Computed values

When Lu$_{5}$Ni$_{2}$Bi (I4/mcm, no. 140) is calculated with DFT-PBE, the E$_{f}$ is -0.48 eV atom⁻¹.